## Sr(N3)2 (space group Fddd)
DD-r2SCANH with spin-orbit coupling results
DD-r²SCANH direct–fundamental gap difference E_g,dir − E_g: 0.04 eV

## MgInGaO4 (space group R3m)
DD-r2SCANH with spin-orbit coupling results
DD-r²SCANH direct–fundamental gap difference E_g,dir − E_g: 0.16 eV

## Mg2ZnO3 (space group P-3m1, No. 164)
DD-r2SCANH with spin-orbit coupling results
DD-r²SCANH direct–fundamental gap difference E_g,dir − E_g: 0.12 eV

## Ba2SiTe4 (space group P21/m, No. 11)
DD-r2SCANH with spin-orbit coupling results
DD-r²SCANH direct–fundamental gap difference E_g,dir − E_g: 0.04 eV

## CaZrTi2O7 (space group P-1, No. 2)
DD-r2SCANH with spin-orbit coupling results
DD-r²SCANH direct–fundamental gap difference E_g,dir − E_g: 0.06 eV

## zircon-type ZrSiO4
DD-r2SCANH with spin-orbit coupling results
DD-r²SCANH direct–fundamental gap difference E_g,dir − E_g: 0.29 eV

## In3GaN4 (space group Cm, No. 8)
DD-r2SCANH with spin-orbit coupling results
DD-r²SCANH direct–fundamental gap difference E_g,dir − E_g: 0.00 eV

## cadmium hydroxide chloride (space group P63mc, No. 186)
DD-r2SCANH with spin-orbit coupling results
DD-r²SCANH direct–fundamental gap difference E_g,dir − E_g: 0.00 eV

## Ba3(BO3)As (space group P63/mmc, No. 194)
DD-r2SCANH with spin-orbit coupling results
DD-r²SCANH direct–fundamental gap difference E_g,dir − E_g: 0.16 eV

## seligmannite PbCuAsS3
DD-r2SCANH with spin-orbit coupling results
DD-r²SCANH direct–fundamental gap difference E_g,dir − E_g: 0.02 eV

## BiCdO2Cl (space group P21/m, No. 11)
DD-r2SCANH with spin-orbit coupling results
DD-r²SCANH direct–fundamental gap difference E_g,dir − E_g: 0.14 eV

## KCu2TaSe4 (space group Ama2)
DD-r2SCANH with spin-orbit coupling results
DD-r²SCANH direct–fundamental gap difference E_g,dir − E_g: 0.03 eV

## hafnium oxysulfide (space group P213, No. 198)
DD-r2SCANH with spin-orbit coupling results
DD-r²SCANH direct–fundamental gap difference E_g,dir − E_g: 0.80 eV

## TiGeO4 (space group Cmmm)
DD-r2SCANH with spin-orbit coupling results
DD-r²SCANH direct–fundamental gap difference E_g,dir − E_g: 0.00 eV

## CuCd2GaTe4 (space group I-42m, No. 121)
DD-r2SCANH with spin-orbit coupling results
DD-r²SCANH direct–fundamental gap difference E_g,dir − E_g: 0.00 eV

## chalcopyrite magnesium silicon diphosphide
DD-r2SCANH results
DD-r²SCANH direct–fundamental gap difference E_g,dir − E_g: 0.00 eV

## Si(CN2)2 (space group Pn-3m)
DD-r2SCANH results
DD-r²SCANH direct–fundamental gap difference E_g,dir − E_g: 0.00 eV

## Ag2CuAsO4 (space group P1, No. 1)
DD-r2SCANH with spin-orbit coupling results
DD-r²SCANH direct–fundamental gap difference E_g,dir − E_g: 0.57 eV